Calculated properties

Task: estimate the TASK result for hydrogen interstitial close to the amorphous HfO2/amorphous In2O3 interface (amorphous In2O3 layer, 1.7 Å away from interface 2, bonded to 1 oxygen when the charge is +1 and to 2 indium when it is -1) (remark: one site in one model; one charge is only metastable; the same calculation in HSE06 missed its lab check).
Answer: trap energy ET − EV for the +1/-1 transition, with respect to the a-In2O3 valence band 3.35 eV